At the r2SCAN level, Cd1 Cl8 Hg1 Pd1 Rb2 (Cm, no. 8) (remark: doubtful: the cell and its end members may not have kept one structure) shows a Rb2PdHg2Cl8–Rb2PdCd2Cl8 mixing energy (C2/m endmembers as reference) of 4.991 meV atom⁻¹.